Calculations on H interstitial in 1:1:1 (In:Sn:Zn) amorphous In-Sn-Zn oxide (averaged over samples) with DFT (r2SCAN) (remark: a learned potential made the glass; the activation energy is too high, to judge by measurements on In-Ga-Zn oxides) yield a long-range diffusion barrier relative to the most stable site, q = +1 of 1.34 eV.
With hybrid DFT (HSE06), we obtain for H interstitial in 3:1:2 (In:W:Zn) amorphous In-W-Zn oxide (averaged over samples) (remark: a learned potential made the glass; the activation energy is too high, to judge by measurements on In-Ga-Zn oxides) a long-range diffusion barrier relative to the most stable site, q = +1 of 1.27 eV.
Calculations on interstitial H in amorphous In-W oxide (In:W = 14:1) (156-atom sample no. 2) with HISS (remark: a learned potential made the glass; the activation energy is too high, to judge by measurements on In-Ga-Zn oxides) yield a long-range diffusion barrier relative to the most stable site, q = +1 of 1.15 eV.
With DFT (r2SCAN), we obtain for H interstitial in amorphous In-Sn-O (In:Sn = 9:1) (153-atom supercell, sample 6) (remark: a learned potential made the glass; the activation energy is too high, to judge by measurements on In-Ga-Zn oxides) a long-range diffusion barrier relative to the most stable site, q = +1 of 1.41 eV.